Computed values

The (001) surface of Tl2ZnF4 (I4/mmm) (6.9 Å film) was studied in HSE06, where its mean NN distance equals 2.278 Å, its extent of the slab's atomic coordinates along the surface normal equals 4.170 Å and its minimum nearest-neighbour distance equals 1.977 Å.
Within PBEsol, Rb2LiAs (Cmcm, #63) is found to have a Hill-averaged shear modulus G_H of 7.61 GPa, an aggregate Young's modulus Y (VRH) of 19.72 GPa, a Hill-averaged Poisson ratio of 0.295, a v_L (polycrystal) of 2.870 km/s and a polycrystalline shear wave velocity of 1.547 km/s.
Ag5PdAl9 (R3, #146) was studied in r2SCAN, where its mean atomic volume equals 17.3 Å3/atom.
Within PBEsol, Mo4RuRh7Co4 (Fmm2, #42) is found to have a ΔH_f of -0.11 eV/atom.
A neutral vacant Te site in Hf6PtTe2 (P31m, #157) (27-atom cell, from the pure elements) was studied in OFR2 (remark: doubtful: it includes the strain energy of another functional's geometry), where its formation energy E_f equals 3.85 eV.
Neutral antisite Au on the In sublattice (9-fold site) in Ni3AuIn2 (P-6m2, #187) (36-atom cell, from the pure elements) was studied in HSE06 (remark: doubtful: it includes the strain energy of another functional's geometry), where its formation energy E_f equals 1.52 eV.
Within r2SCAN, Ba replacing La (15-fold site) in La2Zn5Sn (P21/m, #11) (1 in 8) is found to have a mean density of states in a window of roughly ±0.4 eV centred on E_F of 0.460 states/eV per atom.
Within PBEsol, a (10-10) slab of Rb2LiCrI6 (about 14 Å thick (on the ordered crystal's own axes)) is found to have a magnetic moment of 0.30 μB/atom.
Within LDA, neutral antisite Ni on the Cu sublattice in Ti2Ni3Cu3 (R32, #155) (32-atom cell, from the pure elements) (remark: doubtful: it includes the strain energy of another functional's geometry) is found to have a formation energy E_f of -0.19 eV.
A 2D form of Zr2Sn2S7Se (Pm, #6) (2 layers) was studied in GW (G₀W₀@PBEsol), where its calculated electronic band gap equals 1.14 eV.
Within MACE-MPA-0 (machine-learned potential), a (100)-oriented surface of SrCaGe (P4/nmm, #129) (22.0 Å film) is found to have a specific surface energy of 0.54 J/m^2.
CoPt5Ni4 (P4/mmm, #123) was studied in AM05, where its magnetic moment equals 0.64 μB/atom.